monoclinic SrLaFeSnO$_6$(010) [No. 7] | the study of adsorption in HSE06+D4 (starting from r²SCAN's structures) | energy of adsorption of OH from the D4-corrected HSE06 hybrid functional: 0.00 eV
Ni3Sb2Te2 [Cm], (20-1) surface | the study of adsorption in HSE06+D4 (starting from r²SCAN's structures) (remark: on one of two sides that nearly tie) | energy of adsorption of OH from the D4-corrected HSE06 hybrid functional: 0.32 eV | adsorption energy ΔE_Cl calculated with HSE06+D4: -0.73 eV | HSE06-D4 adsorption energy of Cl relative to that of OH: -1.05 eV
pyrochlore La$_2$Zr$_2$O$_7$(110) | the study of adsorption in HSE06+D4 (starting from r²SCAN's structures) | energy of adsorption of OH from the D4-corrected HSE06 hybrid functional: -0.59 eV
tetragonal KNaGdTaO$_5$(001) [No. 129] | the study of adsorption in HSE06+D4 (starting from r²SCAN's structures) | energy of adsorption of OH from the D4-corrected HSE06 hybrid functional: 2.17 eV
rutile TiO$_2$(100) [No. 136], slab: large | the study of adsorption in HSE06+D4 (starting from r²SCAN's structures) | energy of adsorption of OH from the D4-corrected HSE06 hybrid functional: 2.054 eV
orthorhombic Sm$_3$Ni$_6$Sb$_5$ (samarium nickel antimonide) [No. 59], (011) surface plane | the study of adsorption in HSE06+D4 (starting from r²SCAN's structures) | energy of adsorption of OH from the D4-corrected HSE06 hybrid functional: -1.29 eV | adsorption energy ΔE_Cl calculated with HSE06+D4: -2.02 eV | HSE06-D4 adsorption energy of Cl relative to that of OH: -0.73 eV
orthorhombic Tl$_2$GeO$_3$(100) [No. 36] | the study of adsorption in HSE06+D4 (starting from r²SCAN's structures) | energy of adsorption of OH from the D4-corrected HSE06 hybrid functional: 1.85 eV
monoclinic BaWO$_4$ (barium tungsten oxide) [No. 14], (010) surface plane | the study of adsorption in HSE06+D4 (starting from r²SCAN's structures) | energy of adsorption of OH from the D4-corrected HSE06 hybrid functional: 1.88 eV